DFT results

orthorhombic Cs2AgVTe4 in Fddd
functional: DD-r²SCANH with spin-orbit coupling
difference between the lowest direct and fundamental band gaps (E_dir − Eg) in DD-r2SCANH: 0.13 eV

triclinic Li18Cd11Sn9AsHS39 in P1
functional: DD-r²SCANH with spin-orbit coupling
difference between the lowest direct and fundamental band gaps (E_dir − Eg) in DD-r2SCANH: 0.00 eV

tetragonal CdZnIn4Se4S4 in P-4
functional: DD-r²SCANH with spin-orbit coupling
difference between the lowest direct and fundamental band gaps (E_dir − Eg) in DD-r2SCANH: 0.00 eV

orthorhombic Zn3BeTe4 in Pmn21
functional: DD-r²SCANH with spin-orbit coupling
difference between the lowest direct and fundamental band gaps (E_dir − Eg) in DD-r2SCANH: 0.00 eV

monoclinic Ga5O6N in C2/m
functional: DD-r²SCANH with spin-orbit coupling
difference between the lowest direct and fundamental band gaps (E_dir − Eg) in DD-r2SCANH: 0.00 eV

(SF6)(F2) in R-3
functional: DD-r²SCANH
difference between the lowest direct and fundamental band gaps (E_dir − Eg) in DD-r2SCANH: 0.07 eV

MgCd3Se4 in P-43m
functional: DD-r²SCANH with spin-orbit coupling
difference between the lowest direct and fundamental band gaps (E_dir − Eg) in DD-r2SCANH: 0.00 eV

orthorhombic RaS (radium sulfide) in Cmcm
functional: DD-r²SCANH with spin-orbit coupling
difference between the lowest direct and fundamental band gaps (E_dir − Eg) in DD-r2SCANH: 0.00 eV

chalcopyrite zinc silicon arsenide in I-42d
functional: DD-r²SCANH with spin-orbit coupling
difference between the lowest direct and fundamental band gaps (E_dir − Eg) in DD-r2SCANH: 0.00 eV

trigonal AlGeP in P3m1
functional: DD-r²SCANH with spin-orbit coupling
difference between the lowest direct and fundamental band gaps (E_dir − Eg) in DD-r2SCANH: 0.48 eV

rhombohedral CsNdSe2 in R-3m
functional: DD-r²SCANH
remark: 4f levels left out
difference between the lowest direct and fundamental band gaps (E_dir − Eg) in DD-r2SCANH: 0.58 eV

half-Heusler ThPtSn
functional: DD-r²SCANH with spin-orbit coupling
difference between the lowest direct and fundamental band gaps (E_dir − Eg) in DD-r2SCANH: 0.09 eV

Zn3OF4 in Cmcm
functional: DD-r²SCANH with spin-orbit coupling
difference between the lowest direct and fundamental band gaps (E_dir − Eg) in DD-r2SCANH: 0.11 eV

Mo2O5(SO4) in P-1
functional: DD-r²SCANH with spin-orbit coupling
difference between the lowest direct and fundamental band gaps (E_dir − Eg) in DD-r2SCANH: 0.02 eV

monoclinic MgSnI4 in P2/m
functional: DD-r²SCANH with spin-orbit coupling
difference between the lowest direct and fundamental band gaps (E_dir − Eg) in DD-r2SCANH: 0.26 eV

Na2ZrSnTe4 in P2/c
functional: DD-r²SCANH with spin-orbit coupling
difference between the lowest direct and fundamental band gaps (E_dir − Eg) in DD-r2SCANH: 0.13 eV

orthorhombic NbVO5 in Pnma
functional: DD-r²SCANH with spin-orbit coupling
difference between the lowest direct and fundamental band gaps (E_dir − Eg) in DD-r2SCANH: 0.16 eV

rhombohedral Li3Ti7Ir7Cu3Ga3Sb4 in R3
functional: DD-r²SCANH with spin-orbit coupling
difference between the lowest direct and fundamental band gaps (E_dir − Eg) in DD-r2SCANH: 0.04 eV

tetragonal arsenic pentoxide
functional: DD-r²SCANH with spin-orbit coupling
difference between the lowest direct and fundamental band gaps (E_dir − Eg) in DD-r2SCANH: 0.00 eV

orthorhombic Na3CuO2 in Ibam
functional: DD-r²SCANH with spin-orbit coupling
difference between the lowest direct and fundamental band gaps (E_dir − Eg) in DD-r2SCANH: 0.18 eV

orthorhombic B2ONF in Cmcm
functional: DD-r²SCANH
difference between the lowest direct and fundamental band gaps (E_dir − Eg) in DD-r2SCANH: 0.10 eV

hexagonal KWO3F in P-6
functional: DD-r²SCANH with spin-orbit coupling
difference between the lowest direct and fundamental band gaps (E_dir − Eg) in DD-r2SCANH: 0.00 eV

chalcopyrite zinc tin nitride in I-42d
functional: DD-r²SCANH with spin-orbit coupling
difference between the lowest direct and fundamental band gaps (E_dir − Eg) in DD-r2SCANH: 0.00 eV

chalcopyrite lithium gallium telluride
functional: DD-r²SCANH with spin-orbit coupling
difference between the lowest direct and fundamental band gaps (E_dir − Eg) in DD-r2SCANH: 0.13 eV